Calculated properties

## zinc-blende AlP, Hg_Al defect, 1/16 substitution
PBEsol results
remark: doubtful: it includes the strain energy of another functional's geometry
substitutional energy: 2.31 eV